First-principles data

PBEsol run on rock-salt yttrium monoselenide (space group Fm-3m, cubic) finished: D(E) averaged from about 0.2 eV below to about 0.2 eV above EF = 0.492 states/eV per atom, average electron speed at the Fermi level = 8.541 10⁵ m/s
PBE run on ordered Hf₀.₅Zr₀.₅N (space group P4/mmm, tetragonal) finished: incompressibility = 250 GPa
SCAN run on hafnium tantalum niobium nitride (HfTaNb₅N₇) (space group Cm, monoclinic) finished: D(E) averaged from about 0.4 eV below to about 0.4 eV above EF = 0.319 states/eV per atom
WC run on chromium tantalum nitride (CrTaN₂) (space group P4/mmm, tetragonal), spins ferromagnetic finished: D(E) averaged from about 0.4 eV below to about 0.4 eV above EF = 0.443 states/eV per atom, spin polarization near the Fermi level = 4.19 %, largest single-site spin moment (m_max) = 2.390 μ_B